Calculated properties

InTlS (P3m1)
functional: SCAN+rVV10
mixing enthalpy with respect to P-3m1 In2S and P-3m1 Tl2S: -13.73 meV atom⁻¹